Computed values

Q: What does LDA give for Hf2AsP [P63/mmc]?
A: The density of states within about 0.2 eV of the Fermi energy is 0.229 states/eV per atom.

Q: What does MGGAC give for HfZr3Au2 [P4mm]?
A: The density of states within about 0.2 eV of the Fermi energy is 0.389 states/eV per atom.

Task: estimate the BEEF-vdW result for the CaAlSi(1 0 0) surface [I41md] (8.4 Å film).
Answer: density of states within about 0.2 eV of the Fermi energy 0.510 states/eV per atom

Task: estimate the HISS+SOC result for the TaRuSi(0 1 0) surface [P21/m] (5.6 Å film).
Answer: density of states within about 0.2 eV of the Fermi energy 0.466 states/eV per atom

Q: What does r²SCAN give for PdGaO2 [R-3m]?
A: The density of states within about 0.2 eV of the Fermi energy is 0.111 states/eV per atom.

Q: What does r²SCAN give for a thin (001)-oriented layer of LaRuIn4 (about 15 Å thick (on the ordered crystal's own axes), with Ga for the outermost In) (remark: doubtful: the average over energy may be far from the value at the Fermi level itself, and can even change the other way)?
A: The density of states within about 0.2 eV of the Fermi energy is 0.464 states/eV per atom.

Task: estimate the WC result for the W2Co3Ni3(10-10) surface [R32] (5.8 Å film).
Answer: density of states within about 0.2 eV of the Fermi energy 1.372 states/eV per atom, spin polarization P close to the Fermi level -20.63 % and largest single-site spin moment (m_max) 1.692 μB

Q: What does HSE06 give for the (001) surface of BaPd4Ge4 [I4/m] (7.2 Å film)?
A: The density of states within about 0.2 eV of the Fermi energy is 0.353 states/eV per atom.

Q: What does SCAN+rVV10 give for the WZnAl2(1 0 0) surface [I-4m2] (9.2 Å film)?
A: The density of states within about 0.2 eV of the Fermi energy is 0.415 states/eV per atom.

Task: estimate the r2SCAN+rVV10 result for an ultrathin sheet of W2STe3 [Pm] (1 layer).
Answer: density of states within about 0.2 eV of the Fermi energy 0.193 states/eV per atom

Q: What does r²SCAN give for the Nb4SnC2S(11-20) surface [P-6m2] (6.5 Å film) (remark: doubtful)?
A: The density of states within about 0.2 eV of the Fermi energy is 0.600 states/eV per atom.

Task: estimate the vdW-DF2 result for the Ca2ScCu9(1 0 0) surface [C2/m] (4.1 Å film) (remark: doubtful).
Answer: density of states within about 0.2 eV of the Fermi energy 0.649 states/eV per atom

Task: estimate the r²SCAN result for a sheet of TaPtSe2Te2 [Pm] (2 layers) (remark: doubtful: the average over energy may be far from the value at the Fermi level itself, and can even change the other way).
Answer: density of states within about 0.2 eV of the Fermi energy 0.535 states/eV per atom

Q: What does rVV10 give for an ultrathin sheet of Co3NiO8 [R-3m] (2 layers)?
A: The density of states within about 0.2 eV of the Fermi energy is 0.669 states/eV per atom, the spin polarization P close to the Fermi level is -78.77 % and the largest single-site spin moment (m_max) is 0.730 μB.

Q: What does r²SCAN give for the (11-20) surface of HfZr2MoC4 [R3m] (4.8 Å film) (remark: doubtful)?
A: The density of states within about 0.2 eV of the Fermi energy is 0.453 states/eV per atom.

Task: estimate the HSE06 result for the Zr2AuC(1 0 0) surface [Cmcm] (4.9 Å film).
Answer: density of states within about 0.2 eV of the Fermi energy 0.386 states/eV per atom

Task: estimate the TM result for the CaNiSiGe2(1 0 0) surface [I4mm] (8.4 Å film).
Answer: density of states within about 0.2 eV of the Fermi energy 0.446 states/eV per atom

Q: What does PBEsol give for Nb5Mo4Al [P4/mmm]?
A: The density of states within about 0.2 eV of the Fermi energy is 0.569 states/eV per atom, the Voigt–Reuss–Hill shear modulus is 78.43 GPa, the VRH Young's modulus is 209.2 GPa, the elastic stiffness constant C11 is 353.2 GPa, the elastic stiffness constant C12 is 144.8 GPa and the elastic stiffness constant C13 is 142.5 GPa.

Task: estimate the PBEsol result for Mg2Ir3Zn3 [Amm2].
Answer: density of states within about 0.2 eV of the Fermi energy 0.527 states/eV per atom, Voigt–Reuss–Hill shear modulus 63.86 GPa, VRH Young's modulus 168.9 GPa, νH 0.322, longitudinal wave velocity of the polycrystalline aggregate 4.585 km/s and transverse wave speed cT in a polycrystalline solid 2.348 km/s

Q: What does r2SCAN+D3(BJ) give for the La8AuZn2(1 0 0) surface [C2/m] (9.0 Å film)?
A: The density of states within about 0.2 eV of the Fermi energy is 1.061 states/eV per atom.

Task: estimate the HSE06 result for a thin (110)-oriented layer of Ta3In (about 7 Å thick).
Answer: density of states within about 0.2 eV of the Fermi energy 0.620 states/eV per atom

Task: estimate the PBEsol result for the (100) surface of NiBi [Cmcm] (5.5 Å film) (remark: doubtful).
Answer: density of states within about 0.2 eV of the Fermi energy 0.533 states/eV per atom

Task: estimate the HSE06+D3(BJ) result for Pd5SnTe2 [I4/mmm].
Answer: density of states within about 0.2 eV of the Fermi energy 0.300 states/eV per atom

Task: estimate the PBEsol result for the (101) surface of Ti2V2Mn [I4/mmm] (11.8 Å film).
Answer: density of states within about 0.2 eV of the Fermi energy 1.324 states/eV per atom